Calculated properties

Pt$_{4}$CoNi (#123), 1 + 1 superlattice / WC / calculated band gap: 0.0 eV
Y$_{4}$Zn$_{2}$MgAl (#123), 1 + 1 superlattice / HSE / calculated band gap: 0.0 eV